Computed values

When orthorhombic Cr1 Mn1 Ti4 [Cmme, No. 67] (2/2 superlattice) is calculated with DFT (r2SCAN), the mean bond length at the Mn site for 8-fold coordination is 2.573 Å.